According to r2SCAN, the aluminum-nitrogen pair (Al_{Ge}–N_{O}) in rutile germanium dioxide (charge +4, C1 symmetry, local vibrational mode: the 3rd highest of 4 found about its light atoms, mainly a stretch of O-Al) (remark: its lab check passed, but had no case like this; the defect has a further local mode, which wasn't calculated; further local modes may be missing) has a vibrational frequency in the harmonic approximation of 961 1/cm and a harmonic frequency ω with an O atom 1.70 Å away from the defect's Al labeled as ¹⁸O instead of ¹⁶O of 933 1/cm.
According to LAK on r2SCAN geometries, an O atom (bonded to 1 In, 1 Ga and 1 Zn; 3.34 Å from the defect) at an O vacancy with one H 2.5 Å away (charge -1; as H on metal; the missing O was bonded to 4 In; the metals nearest to the vacant site are In at 1.9 Å, In at 2.0 Å, In at 2.5 Å, In at 2.7 Å and Ga at 3.6 Å) in a-InGaZnO4 at a low density of 5.53 g/cm³ (remark: such values missed their lab check; a learned potential made the glass; metals trap two of the electrons, and in HSE06 such forms are almost never as stable as charge +1; includes a lasting rearrangement of the glass) has a ¹⁷O quadrupolar coupling constant C_Q of 5.22 MHz.
According to optB88-vdW on rev-vdW-DF2 geometries, an ordered monolayer of the aminosilane C12H29NSi (O-H* + R-SiMe2(NMe2) → O-SiMe2R* + HNMe2, R = octyl) on 4H-SiC(0001):OH, with a 1:1 ratio of OH to top-layer Si atoms (areal density 3.05 nm⁻², 1-molecule supercell) (remark: not checked against measurements; on the hexagonally stacked one of this polytype's two terraces) has a SAM formation energy per molecule vs the unfunctionalized surface and gas-phase precursor (negative if exothermic) of -1.04 eV.
According to binary-encounter-Bethe (BEB) theory on G0W0 levels//ωB97X-D3(BJ), gaseous norbornadiene (name: bicyclo[2.2.1]hepta-2,5-diene) (remark: not checked against measurements) has a total cross section for ionization by electron impact at 10 eV of 0.271 Å², a total cross section for ionization by electron impact at 12 eV of 0.954 Å², a total cross section for ionization by electron impact at 15 eV of 2.92 Å², a total cross section for ionization by electron impact at 20 eV of 6.61 Å², a total cross section for ionization by electron impact at 30 eV of 12.2 Å² and a total cross section for ionization by electron impact at 50 eV of 16.6 Å².
At the r2SCAN ΔSCF on r2SCAN+rVV10 geometries level, a C atom (in C3H9Si; bonded to 3 H and Si; one of 3 alike) of reacted SiHMe3 (split into C3H9Si (on O) and OH (with O from the slab, with no bond to the surface)) on pristine Cu2O(111) (adsorbed at a surface density of 0.81 × 10¹⁴ per cm²) (remark: its lab check passed, but had no case like this; another termination may be more stable; the surface is metastable, as it has a lower form; includes a rearrangement of the slab; other products may be lower) shows a C 1s binding energy (referenced to the vacuum level of the adsorbate-free surface, calibrated to one measured line) of 289.46 eV.
According to r2SCAN, an O atom (neighbours Ga at 1.81 Å (which has 4 O), In at 2.10 Å (6 O), In at 2.27 Å (5 O); 3.37 Å from the defect) at an O vacancy (charge 0; the missing O was bonded to 4 In; nearest metals In at 1.8 Å, In at 1.9 Å, In at 1.9 Å, In at 3.6 Å and In at 3.7 Å) in amorphous In-Ga-Zn oxide (In:Ga:Zn = 5:1:3) (remark: not checked against measurements; a learned potential made the glass; with the core hole its sign may differ) has an O 1s binding energy shift in the initial-state approximation, relative to the O mean in the pristine film of -0.49 eV and an initial-state O 1s core-level binding energy shift relative to the same atom in the defect-free structure of -0.66 eV.
According to RPBE//rev-vdW-DF2, Ir(acac)2* → Ir(acac)* + acac* on Ir(100) (acac: acetylacetonate) (remark: the barrier may be far too high, as the path may not begin at the reactant's lowest pose) has an activation energy from the adsorbed reactant of 0.78 eV.
According to ωB97M-V/C-PCM//B3LYP-D4, the aqueous cleavage of the In-O bond of In(OH)2(H2O)-OIn(OH)2(H2O) (a cluster model of In2O3) by Cl⁻ (3 further explicit waters, etchant at 1 mol/L, a path on which the metal first binds the new group) (remark: this method missed its lab check; includes the metal's uptake of water; the metal may hold too few waters; forms with a further bridge, which can be much lower, were left out) has a relative Gibbs energy of the pre-reactive complex (25 °C, separated reactants as zero) of -60.4 kJ mol⁻¹, a Gibbs free energy change at 25 °C from the separated reactants to transition state 1 (In-Cl bond-forming step) of -52.8 kJ mol⁻¹, a free energy at 25 °C of the intermediate with the bond unbroken and a new non-aqua ligand on the metal centre, relative to the isolated reactants of -87.4 kJ mol⁻¹ and a Gibbs energy of the In–O cleavage transition state (TS2) at 25 °C measured from the reactants at infinite separation of -46.2 kJ mol⁻¹.
At the binary-encounter-Bethe (BEB) theory on G0W0 levels//ωB97X-D3(BJ) level, gaseous Ga(OH)2 (name: dihydroxogallium) (remark: this method missed its lab check) shows a maximum total electron-impact ionization cross section of 7.32 Å².
According to RPBE//rev-vdW-DF2, Cl transfer to the surface (Ta(CH3)3Cl2* → Ta(CH3)3Cl* + Cl*) on the Si-terminated TaSi2(10-12) slab with a preadsorbed I layer of 6.5 atoms nm⁻² (A = 1.53 nm²) (remark: the surface itself rearranges; an adsorbed state may be short-lived; the saddle has no imaginary mode on a rigid slab; the layer rearranges into a higher form than its reference, and a lower one may exist; the search may have missed a lower arrangement of the layer; the saddle is mainly another motion than the bond's breaking; the reactant is unbound in this method, so this means little) has an activation energy from the adsorbed reactant of 2.70 eV.
According to HSE06 on r2SCAN geometries, an O atom (bonded to 3 In; 2.97 Å from the defect) at an O vacancy (charge +2; the missing O was bonded to 3 In and 1 Ga; nearest metals In at 2.2 Å, In at 2.3 Å, In at 2.5 Å, Ga at 2.6 Å and Ga at 3.1 Å) in amorphous mixed oxide of indium, gallium and zinc in the atomic proportions 2:1:3 (remark: such values missed their lab check; a learned potential made the glass) has a ¹⁷O quadrupolar coupling constant C_Q of 5.51 MHz.
According to LAK on r2SCAN geometries, a Ga atom (bonded to 4 O; 3.90 Å from the defect) at an O vacancy (charge 0; the missing O was bonded to 1 Ga and 3 Zn; nearest metals Zn at 1.5 Å, Ga at 2.2 Å, Zn at 2.4 Å, Zn at 2.6 Å and Ga at 3.1 Å) in amorphous mixed oxide of indium, gallium and zinc in the atomic proportions 1:3:6 (remark: such values missed their lab check; a learned potential made the glass; it may ionize in a larger cell) has a ⁷¹Ga C_Q of 11.6 MHz.
At the r2SCAN level, beryllium-doped AlP (F-43m) with a dopant concentration of 3.8×10²⁰ atoms/cm³ (1.56% of the aluminum replaced) (periodic dopant array, charge state q = 0, cell fixed to the undoped r2SCAN lattice, local symmetry -43m) (remark: not checked against measurements) shows an average Be nearest-neighbor distance of 2.239 Å, a distance of Be from the ideal lattice position of 0.00 Å and an average nearest-neighbor distance of the replaced atom in the undoped crystal of 2.372 Å.
According to r2SCAN with half a core hole, an O atom (neighbours Ga at 1.85 Å (which has 4 O), Ga at 1.86 Å (4 O), In at 2.21 Å (4 O)) in In-Ga-O in the amorphous phase (In:Ga at. ratio 2:1) (quenched sample no. 1, free of defects, convolved with a 1 eV broadening function, energies calibrated on the observed peak of ZnO) (remark: such values missed their lab check; a learned potential made the glass) has an O K-edge absorption onset at a cross section of 0.25 Mb of 532.53 eV, an O K-edge absorption centroid position in the 528–548 eV window of 538.90 eV, a location of the 1st of 3 maxima in the O K-edge absorption cross-section of 535.2 eV, a photon energy of O K-edge absorption peak 2 of 3 of 537.4 eV and an energy position of peak 3 of 3 in the O K-edge absorption spectrum of 544.5 eV.
At the r2SCAN level, an O3≡Si• dangling bond near the SiO2/Si0.5Ge0.5(001) interface, with the Si0.5Ge0.5 pseudomorphically strained to Si (3.6 Å into the amorphous SiO2 from interface 2, total charge 0, reaction: Si-H + HF → Si-F + H2) (remark: one path at one site in one model; the reactants have a lower arrangement; only H's modes are counted; not checked against measurements) shows a zero-point energy of the transition state minus that of the reactant state, with hydrogen of -0.141 eV, a ΔZPE of the forward barrier for D of -0.099 eV, a ZPE(transition state) − ZPE(final state) for hydrogen of 0.081 eV, a ΔE_ZPE,rev (D) of 0.058 eV, a ZPE correction to the reaction energy (H) of -0.222 eV and a change in reaction energy due to zero-point energy, deuterated of -0.157 eV.
At the r2SCAN with HSE06 band edges level, Co on Hf's site in HfO2 (Pca21) (remark: such peaks were too low in GaN; this method missed its lab check on levels) shows a PL peak position for radiative electron capture by the -1 charge state of 2.70 eV.
According to RPBE, a 4-atom Ti cluster on the bare NiAl(110) surface (most stable configuration found, no reaction with the surface) (remark: the same calculation in r2SCAN+rVV10 missed its lab check) has an Eb/n relative to isolated adatoms (positive = attractive) of 0.45 eV, a detachment energy of one atom to an isolated adatom of 0.68 eV, a formation energy per atom with respect to bulk metal of 0.77 eV, a cohesive energy per atom of the adsorbed cluster, including its bonding to the surface, vs. free atoms (positive = bound) of 4.05 eV and an energy cost of dividing into two surface-bound clusters with 2 and 2 atoms of 1.31 eV.
At the LDA level, uncharged 180° DW, SnS-type monolayer SnGeTe2, top Ge+Te, bottom Sn+Te (started on a row with a lower metal, two walls per 10 cells) (remark: not checked against measurements; the wall may be at a saddle, and functionals differ widely) shows a domain wall energy (negative if stripe domains are favored) of 19.45 meV/Å, a wall width (steepest-slope definition, between rows) of 11.0 Å and a max. polar off-centering between DWs divided by the monodomain value of 0.93.
According to PBEsol ΔSCF on r2SCAN+rVV10 geometries, a C atom (bonded to H and 2 C, and to Co of the surface; C-C 1.43 to 1.44 Å, C-surface Co 2.02 Å; one of 2 alike) of intact adsorbed PhSH on bare (0001)-oriented cobalt surface (adsorbed at a surface density of 1.19 × 10¹⁴ per cm²) (remark: not checked against measurements; at best metastable, as a reacted form is lower) has a core-level C 1s binding-energy shift (relative to C bonded to H and 2 C in gaseous PhSH, C-C 1.39 Å, the higher in binding energy of 2 such, after adding the adsorbate-free surface's work function) of -0.88 eV.
At the HSE06 on r2SCAN+rVV10 geometries level, Ba,Nb co-doped antipolar orthorhombic Pbca ZrO2 with 3.12% Ba and 6.25% Nb on the cation sites (unstressed, disorder represented by a single Zr29Nb2BaO64 quasirandom cell) (remark: not checked against measurements) shows a HOMO energy relative to the polar Pca2_1 phase, anion-aligned of 0.09 eV and a ΔE_CBM vs polar Pca21 phase (anion alignment) of 0.00 eV.
According to HSE06, an O vacancy near the o-Hf0.5Zr0.5O2(100)/a-Al2O3 interface (d = 1.3 Å from interface 1 into a-Al2O3, local coordination 3 × Al) (remark: one site in one model; includes a wider rearrangement of the stack; not converged with the cell's size; a lower structure may be missing; this method missed its lab check) has a thermodynamic transition level (+2/0) with respect to the valence band maximum of orthorhombic Hf0.5Zr0.5O2 of 3.87 eV, an ε(+2/0) below the CBM of orthorhombic Hf0.5Zr0.5O2 of 1.70 eV, a (+2/0) charge transition level above the a-Al2O3 VBM of 3.49 eV and a trap level (+2/0) below EC of a-Al2O3 of 1.95 eV.
At the r2SCAN+rVV10 level, CH4 on bare WC(0001) (W termination) (undissociated, 1.14 molecules/nm²) (remark: this method missed its lab check) shows a binding energy to the surface (negative if bound) of -0.16 eV.
At the DD-r2SCAN level, Sc on Al's site next to a vacancy of Al in wurtzite AlN (P63mc) (net spin 3 μB at charge 0 and 2 μB at charge -1) (remark: the spin is unsure) shows an acceptor ionization energy (0/-1) of 2.30 eV and a (0/-1) CTL below the CBM of 4.34 eV.
According to LAK on r2SCAN geometries, a Zn atom (bonded to 4 O and 1 H; to 4 O without the defect; 1.79 Å from the defect) at an O vacancy with one H 2.3 Å away (charge -1; as H on metal; the missing O was bonded to 1 In and 4 Zn; the metals nearest to the vacant site are Zn at 1.5 Å, Zn at 1.7 Å, Zn at 2.0 Å, Zn at 2.4 Å and In at 2.4 Å) in In-Zn-O in the amorphous phase (In:Zn at. ratio 1:5) (remark: such values missed their lab check; a learned potential made the glass; it may ionize in a larger cell; metals trap two of the electrons, and in HSE06 such forms are almost never as stable as charge +1) has a ⁶⁷Zn NQCC (C_Q) of 16.6 MHz.